First-principles data

According to transition-state theory on rev-vdW-DF2//r2SCAN+rVV10, the reaction Ru(chd)(CO)2* + H2 → Ru(chd)(CO)2(H2) (which leaves the surface) on methylated amorphous SiO2 (a model of SiOCH), with 2.8 Si-CH3 and 1.4 OH per nm², carrying the product of Ru(chd)(CO)3 → Ru(chd)(CO)2* + CO (10 Pa gas pressure, 1.45 nm² cell) (remark: not checked against measurements; one patch of a glass that a learned potential made; the slab may have a lower form) has an Arrhenius activation energy E_a with the adsorbed state as initial state, T = 250 °C of 0.32 eV, a log10 of the forward rate constant from the adsorbed state (s⁻¹) at 250 °C of 8.9, a log10 of the backward rate constant (s⁻¹) at 250 °C of 9.5 and a base-10 logarithm of the reactive sticking coefficient, 250 °C of -3.3.